First-principles data

Within optB88-vdW//rev-vdW-DF2, the surface reaction O$_{2}$(ad) → 2 O(ad) on Ru(0001) with coadsorbed C$_{2}$H$_{5}$ (2.9 nm⁻²) (1.02 nm² cell) (remark: the same calculation in rev-vdW-DF2 missed its lab check on clean surfaces' barriers; the layer rearranges into a higher form than its reference, and a lower one may exist; the search may have missed a lower arrangement of the layer; any barrier to entering the layer is left out; no saddle, as the path falls straight to the products) is found to have a highest energy on the proposed pathway, relative to the vapor-phase reactant of -2.28 eV.
*AlBr$_{3}$ → *AlBr$_{2}$ + *Br over Mo(110) was studied in r²SCAN+rVV10//rev-vdW-DF2 (remark: the same calculation in rev-vdW-DF2 missed its lab check; the barrier may be too low, as DFT didn't follow the whole path; no saddle, as the path falls straight to the products; a reactant or product has no intact minimum), where its highest energy on the proposed pathway, relative to the vapor-phase reactant equals -3.16 eV.